Computed values

With DFT-PBEsol, we obtain for GdSbO4 [P2/c] an average distance from Gd to its 6 nearest neighbors of 2.317 angstrom.
With DFT-PBEsol, we obtain for La2GdAl3F18 [Immm] an average distance from Gd to its 6 nearest neighbors of 2.222 angstrom.